Computed values

Crystal	Space group	Case	Method	Remark	Result
AlBP₂	#156	+1% biaxial strain in the (11-20) plane, other dimensions held	DFT (PBE)	-	electron effective mass m* 0.29 m_0
Nb₃Rh	#223	-	r2SCAN meta-GGA	-	electron-phonon coupling constant λ 0.415; electron mean free path λ (300 K) 5.107 nm
HfTa₃C₄	#123	-	r2SCAN meta-GGA	-	density of states within about 0.2 eV of the Fermi energy 0.295 states/eV per atom; Voigt–Reuss–Hill shear modulus 219.8 GPa; modulus of elasticity (Hill average) 534.1 GPa; second-order elastic constant C11 589.2 GPa; second-order elastic constant C12 206.9 GPa; second-order elastic constant C13 142.0 GPa
AgAl₆	#148	-	DFT (PBEsol)	without LO-TO splitting	highest optical phonon frequency at Γ 293 1/cm